{"formula": "yttrium orthovanadate (100) covered by KYS2(0001)", "xc": "r2SCAN+rVV10", "work of separation [J/m²]": 0.27, "shortest distance across the interface [Å]": 2.76, "dipole potential step across the interface [eV]": -2.18}
{"formula": "Cmc21 Si2N2O(110) on P-3m1 SrMg2N2(10-11)", "xc": "r2SCAN+rVV10", "work of separation [J/m²]": 2.09, "shortest distance across the interface [Å]": 1.75, "dipole potential step across the interface [eV]": 3.43}
{"formula": "ZrMo2(100) covered by copper(100)", "xc": "r2SCAN+rVV10", "work of separation [J/m²]": 3.50, "shortest distance across the interface [Å]": 2.49, "work function difference (Cu minus ZrMo2) [eV]": 0.63}
{"formula": "Pm-3m YbHg(111) on P-3m1 BaMg2As2(0001)", "xc": "r2SCAN+rVV10", "remark": "this method failed a lab check: work of separation", "work of separation [J/m²]": 1.08}
{"formula": "magnesium aluminate (110) covered by iridium oxide (100)", "xc": "r2SCAN+rVV10", "remark": "this method failed a lab check: work of separation", "work of separation [J/m²]": 2.49}
{"formula": "P63mc BeO(10-10) on Pnnm InS(010)", "xc": "r2SCAN+rVV10", "work of separation [J/m²]": 0.97, "shortest distance across the interface [Å]": 2.18, "dipole potential step across the interface [eV]": -1.48}
{"formula": "Ag2ZnSiS4(010) covered by barium carbonate (001)", "xc": "r2SCAN+rVV10", "work of separation [J/m²]": 0.39, "shortest distance across the interface [Å]": 1.95, "dipole potential step across the interface [eV]": -1.66}
{"formula": "polar orthorhombic zirconia(100) covered by barium hexafluorostannate (10-10)", "xc": "r2SCAN+rVV10", "work of separation [J/m²]": 1.39, "shortest distance across the interface [Å]": 2.01, "dipole potential step across the interface [eV]": -0.37}
{"formula": "cubic boron nitride (110) covered by cubic tantalum nitride (100)", "xc": "r2SCAN+rVV10", "remark": "this method failed a lab check: work of separation", "work of separation [J/m²]": 1.74}
{"formula": "lead selenide (100) covered by nickel oxide (100)", "xc": "r2SCAN+rVV10", "work of separation [J/m²]": 0.90, "shortest distance across the interface [Å]": 2.74, "dipole potential step across the interface [eV]": 0.58}
{"formula": "Na3OCl(100) covered by BeO2H2(001)", "xc": "r2SCAN+rVV10", "work of separation [J/m²]": 1.88, "shortest distance across the interface [Å]": 0.98, "dipole potential step across the interface [eV]": 0.48}
{"formula": "yttrium orthoaluminate (100) covered by silica(001) (P4_12_12)", "xc": "r2SCAN+rVV10", "work of separation [J/m²]": 1.84, "shortest distance across the interface [Å]": 1.61, "dipole potential step across the interface [eV]": 0.51}
{"formula": "Ba4As2O(110) covered by tetragonal germanium dioxide (100)", "xc": "r2SCAN+rVV10", "work of separation [J/m²]": 0.62, "shortest distance across the interface [Å]": 2.72, "dipole potential step across the interface [eV]": 2.84}
{"formula": "film of cadmium(0001) on C-terminated ditungsten carbide (110) (ζ-Fe2N type)", "xc": "r2SCAN+rVV10", "work of separation [J/m²]": 1.65, "work of adhesion (capped at twice the metal surface energy) [J/m²]": 0.92, "equilibrium wetting angle θ_eq [°]": 0, "interface spacing [Å]": 2.22}
{"formula": "silver gallium sulfide (101) covered by SiGe(110)", "xc": "r2SCAN+rVV10", "work of separation [J/m²]": 1.23, "shortest distance across the interface [Å]": 2.24, "dipole potential step across the interface [eV]": 0.07}
{"formula": "Ca3SiO(100) covered by Ga2AsP(100) [zincblende (110)]", "xc": "r2SCAN+rVV10", "work of separation [J/m²]": 1.41, "shortest distance across the interface [Å]": 2.25, "dipole potential step across the interface [eV]": 2.78}
{"formula": "SrGeTeO6(0001) covered by hafnium diselenide (0001)", "xc": "r2SCAN+rVV10", "work of separation [J/m²]": 0.31, "shortest distance across the interface [Å]": 3.15, "dipole potential step across the interface [eV]": 0.64}
{"formula": "Pnma Cr3C(010) on P-4m2 AlGaAs2(100) [zincblende (110)]", "xc": "r2SCAN+rVV10", "remark": "this method failed a lab check: work of separation", "work of separation [J/m²]": 3.33}
{"formula": "calcium oxide (100) covered by NaInS2(10-14)", "xc": "r2SCAN+rVV10", "work of separation [J/m²]": 0.50, "shortest distance across the interface [Å]": 2.20, "dipole potential step across the interface [eV]": 1.28}
{"formula": "Ba2ZnO3(001) covered by praseodymium(0001)", "xc": "r2SCAN+rVV10", "remark": "this method failed a lab check: work of separation", "work of separation [J/m²]": 1.19}
{"formula": "praseodymium dihydride (111) covered by hexagonal lanthanum(0001)", "xc": "r2SCAN+rVV10", "work of separation [J/m²]": 1.33, "shortest distance across the interface [Å]": 2.41, "work function difference (La minus PrH2) [eV]": 0.49}
{"formula": "yttrium scandate (100) covered by MgAs4(100)", "xc": "r2SCAN+rVV10", "work of separation [J/m²]": 0.81, "shortest distance across the interface [Å]": 2.05, "dipole potential step across the interface [eV]": 0.42}
{"formula": "cubic gallium nitride (110) covered by Zr3Si(110)", "xc": "r2SCAN+rVV10", "remark": "this method failed a lab check: work of separation", "work of separation [J/m²]": 3.24}
{"formula": "TiPtGe(110) covered by tetragonal barium titanate (100)", "xc": "r2SCAN+rVV10", "work of separation [J/m²]": 1.70, "shortest distance across the interface [Å]": 1.98, "dipole potential step across the interface [eV]": -0.27}